According to PBE, RuNiCu2Al4 intermetallic (No. 65) has a lattice constant a of 5.865 Å, a lattice constant b of 8.459 Å, a lattice constant c of 4.210 Å, a density of 6.278 g/cm³, a mean distance to the nearest neighbour of 2.550 Å and a mean distance from Ru to its 14 nearest neighbours of 2.734 Å.
At the PBE level, a nanosheet of ordered In0.5Ga0.5S0.5Te0.5 shows a lattice constant a of 4.027 Å, a mean distance to the nearest neighbour of 2.618 Å, a height between the outermost atoms of 5.079 Å and a mean distance from S to its 3 nearest neighbours of 2.574 Å.
According to PBE, Bi substituting for Ge in wurtzite SiGe (P63mc) (1 in 24) has a lattice constant a of 3.973 Å, a lattice constant c of 6.513 Å, a mean distance from the doped site to its 4 nearest neighbours of 2.680 Å and a change in volume per atom of 1.616 %.
At the PBE level, NaCl-type AsIn shows a lattice constant a of 5.739 Å, a density of 6.667 g/cm³, a mean distance to the nearest neighbour of 2.870 Å and a shortest distance between two atoms of 2.870 Å. Measurements on AsIn (F-43m) find a density of 5.68 g/cm³ (300 K).